When hexagonal ZnPbTi4N2 in P-6m2 (+1.6% biaxial strain in the (0001) plane) is calculated with LDA, the average volume per atom is 14 Å³ per atom.